Computed values

Formula	Space group	Case	Theory	Result
NiTiO3 (nickel titanium trioxide)	R-3	-	r2SCAN	atomic volume 10 Å3/atom
Mn3Pt7	C2/m	-1% uniaxial strain along [010]	PBEsol	electronic density of states near the Fermi level (within about 0.2 eV) 0.859 states/eV per atom; spin polarization near the Fermi level 36.13 %; largest single-site spin moment (m_max) 3.703 μB; E(ε) − E(0) 0.726 meV/atom; σ (uniaxial, tension positive) -1.626 GPa